Calculations on La3Pd5Ge (space group Imma) with r²SCAN yield an electrons per atom (filled shells, Ge 4s) of 1.4, a band centre from the Fermi level (filled shells, Ge 4s) of -9.13 eV, an electrons per atom (filled shells, Ge 4p) of 2.9 and a band centre from the Fermi level (filled shells, Ge 4p) of -3.20 eV. Calculations on LaRh2GeN (space group Cmcm) with r²SCAN yield an electrons per atom (filled shells, La 5d) of 1.8, a band centre from the Fermi level (filled shells, La 5d) of -2.91 eV, an electrons per atom (filled shells, La 4f) of 0.2, a band centre from the Fermi level (filled shells, La 4f) of -2.04 eV, an electrons per atom (filled shells, Rh 4d) of 8.1 and a band centre from the Fermi level (filled shells, Rh 4d) of -2.82 eV. Calculations on Mg2AgGa2Al2 (space group C2/m) with r²SCAN yield an electrons per atom (filled shells, Ag 4d) of 9.8, a band centre from the Fermi level (filled shells, Ag 4d) of -5.73 eV, an electrons per atom (filled shells, Ga 4s) of 1.2, a band centre from the Fermi level (filled shells, Ga 4s) of -6.61 eV, an electrons per atom (filled shells, Ga 4p) of 2.7 and a band centre from the Fermi level (filled shells, Ga 4p) of -3.49 eV. With r²SCAN, we obtain for LaMgIrSi2 (space group I-4m2) an electrons per atom (filled shells, La 5d) of 2.4, a band centre from the Fermi level (filled shells, La 5d) of -2.42 eV, an electrons per atom (filled shells, La 4f) of 0.2, a band centre from the Fermi level (filled shells, La 4f) of -1.85 eV, an electrons per atom (filled shells, Ir 5d) of 8.2 and a band centre from the Fermi level (filled shells, Ir 5d) of -2.56 eV. With r²SCAN, we obtain for Ac3AuO6 (space group P2/m) an electrons per atom (filled shells, O 2p) of 4.7 and a band centre from the valence band top (filled shells, O 2p) of -1.72 eV. Calculations on CsNaMnCl6 (space group P312) with r2SCAN+U+rVV10 yield an electrons per atom (filled shells, Cs 5p) of 6.0, a band centre from the valence band top (filled shells, Cs 5p) of -6.05 eV, an electrons per atom (filled shells, Mn 3d) of 5.0, a band centre from the valence band top (filled shells, Mn 3d) of -3.72 eV, an electrons per atom (filled shells, Cl 3p) of 5.5 and a band centre from the valence band top (filled shells, Cl 3p) of -1.28 eV. With r²SCAN, we obtain for CaPdO3 (space group Imma) an electrons per atom (filled shells, Pd 4d) of 7.9, a band centre from the valence band top (filled shells, Pd 4d) of -4.02 eV, an electrons per atom (filled shells, O 2p) of 5.0 and a band centre from the valence band top (filled shells, O 2p) of -2.79 eV. Calculations on V3O7(OH) (space group P21/m) with r2SCAN+rVV10 yield an electrons per atom (filled shells, V 3d) of 2.9, a band centre from the valence band top (filled shells, V 3d) of -3.15 eV, an electrons per atom (filled shells, O 2p) of 4.7, a band centre from the valence band top (filled shells, O 2p) of -2.39 eV, an electrons per atom (filled shells, H 1s) of 0.3 and a band centre from the valence band top (filled shells, H 1s) of -6.33 eV. With r²SCAN, we obtain for Ta2V3Si (space group R-3m) an electrons per atom (filled shells, Ta 5d) of 4.1, a band centre from the Fermi level (filled shells, Ta 5d) of -1.78 eV, an electrons per atom (filled shells, V 3d) of 4.0, a band centre from the Fermi level (filled shells, V 3d) of -1.48 eV, an electrons per atom (filled shells, Si 3p) of 3.0 and a band centre from the Fermi level (filled shells, Si 3p) of -3.74 eV. Calculations on WCo3 (space group Pmmn) with r²SCAN yield an electrons per atom (filled shells, W 5d) of 5.1, a band centre from the Fermi level (filled shells, W 5d) of -3.29 eV, an electrons per atom (filled shells, Co 3d) of 7.8 and a band centre from the Fermi level (filled shells, Co 3d) of -2.32 eV. Calculations on LaRh6In5 (space group Cmmm) with r²SCAN yield an electrons per atom (filled shells, La 5d) of 2.3, a band centre from the Fermi level (filled shells, La 5d) of -3.18 eV, an electrons per atom (filled shells, La 4f) of 0.3, a band centre from the Fermi level (filled shells, La 4f) of -2.28 eV, an electrons per atom (filled shells, Rh 4d) of 8.5 and a band centre from the Fermi level (filled shells, Rh 4d) of -2.39 eV. With r²SCAN, we obtain for Ca3Ag5F12 (space group P-62m) an electrons per atom (filled shells, Ag 4d) of 9.8, a band centre from the Fermi level (filled shells, Ag 4d) of -1.08 eV, an electrons per atom (filled shells, F 2p) of 5.7 and a band centre from the Fermi level (filled shells, F 2p) of -3.31 eV. With r²SCAN, we obtain for Pd15Sn4Te (space group P4/mmm) an electrons per atom (filled shells, Te 5s) of 1.8, a band centre from the Fermi level (filled shells, Te 5s) of -12.37 eV, an electrons per atom (filled shells, Te 5p) of 3.8 and a band centre from the Fermi level (filled shells, Te 5p) of -5.31 eV. Calculations on ThSiO4 (space group P21/c) with r²SCAN yield an electrons per atom (filled shells, Th 6d) of 1.3, a band centre from the valence band top (filled shells, Th 6d) of -3.15 eV, an electrons per atom (filled shells, Th 5f) of 0.5, a band centre from the valence band top (filled shells, Th 5f) of -2.05 eV, an electrons per atom (filled shells, Si 3p) of 0.8 and a band centre from the valence band top (filled shells, Si 3p) of -3.85 eV. Calculations on RbPbCo2Cl8 (space group R-3) with r2SCAN+U+rVV10 yield an electrons per atom (filled shells, Rb 4p) of 6.0, a band centre from the Fermi level (filled shells, Rb 4p) of -9.09 eV, an electrons per atom (filled shells, Pb 6s) of 1.8, a band centre from the Fermi level (filled shells, Pb 6s) of -6.32 eV, an electrons per atom (filled shells, Pb 6p) of 1.3 and an electrons per atom (filled shells, Co 3d) of 7.2. With r²SCAN, we obtain for CsLiHfS3 (space group Cmcm) an electrons per atom (filled shells, Cs 5p) of 6.0, a band centre from the valence band top (filled shells, Cs 5p) of -7.72 eV, an electrons per atom (filled shells, Hf 5d) of 2.6, an electrons per atom (filled shells, S 3p) of 4.9 and a band centre from the valence band top (filled shells, S 3p) of -1.87 eV. With r²SCAN, we obtain for LaY2Sn (space group P4/mmm) an electrons per atom (filled shells, La 5d) of 2.5, a band centre from the Fermi level (filled shells, La 5d) of -1.47 eV, an electrons per atom (filled shells, La 4f) of 0.1, a band centre from the Fermi level (filled shells, La 4f) of -0.94 eV, an electrons per atom (filled shells, Y 4d) of 2.0 and a band centre from the Fermi level (filled shells, Y 4d) of -1.37 eV. With r2SCAN+rVV10, we obtain for Ni2Te3Se (space group C2/m) an electrons per atom (filled shells, Ni 3d) of 8.8, a band centre from the Fermi level (filled shells, Ni 3d) of -2.61 eV, an electrons per atom (filled shells, Te 5s) of 1.9, a band centre from the Fermi level (filled shells, Te 5s) of -11.83 eV, an electrons per atom (filled shells, Te 5p) of 4.1 and a band centre from the Fermi level (filled shells, Te 5p) of -3.69 eV. Calculations on C16H16O5S (space group P-1) with r2SCAN+rVV10 yield an electrons per atom (filled shells, C 2p) of 2.8, a band centre from the valence band top (filled shells, C 2p) of -4.72 eV, an electrons per atom (filled shells, H 1s) of 0.7, a band centre from the valence band top (filled shells, H 1s) of -5.42 eV, an electrons per atom (filled shells, O 2p) of 4.6 and a band centre from the valence band top (filled shells, O 2p) of -3.96 eV. Calculations on Cs2TlAsCl6 (space group P21/c) with r2SCAN+rVV10 yield an electrons per atom (filled shells, Cs 5p) of 6.0, a band centre from the valence band top (filled shells, Cs 5p) of -8.37 eV, an electrons per atom (filled shells, Tl 6s) of 1.9, a band centre from the valence band top (filled shells, Tl 6s) of -4.44 eV, an electrons per atom (filled shells, Tl 6p) of 0.9 and an electrons per atom (filled shells, As 4s) of 1.9. Calculations on Ba2AgGa (space group P21/m) with r²SCAN yield an electrons per atom (filled shells, Ga 4p) of 3.3 and a band centre from the Fermi level (filled shells, Ga 4p) of -1.13 eV. With r²SCAN, we obtain for MgNbRuIn (space group F-43m) an electrons per atom (filled shells, Nb 4d) of 4.5, a band centre from the valence band top (filled shells, Nb 4d) of -1.99 eV, an electrons per atom (filled shells, Ru 4d) of 7.4, a band centre from the valence band top (filled shells, Ru 4d) of -2.14 eV, an electrons per atom (filled shells, In 5s) of 1.1 and a band centre from the valence band top (filled shells, In 5s) of -6.73 eV. With r²SCAN, we obtain for NaCuH3 (space group P-1) an electrons per atom (filled shells, Cu 3d) of 9.8, a band centre from the valence band top (filled shells, Cu 3d) of -2.39 eV, an electrons per atom (filled shells, H 1s) of 1.3 and a band centre from the valence band top (filled shells, H 1s) of -5.40 eV. Calculations on Nb6W5Fe (space group Immm) with r²SCAN yield an electrons per atom (filled shells, Nb 4d) of 4.3, a band centre from the Fermi level (filled shells, Nb 4d) of -2.25 eV, an electrons per atom (filled shells, W 5d) of 5.0, a band centre from the Fermi level (filled shells, W 5d) of -2.11 eV, an electrons per atom (filled shells, Fe 3d) of 6.7 and a band centre from the Fermi level (filled shells, Fe 3d) of -2.14 eV.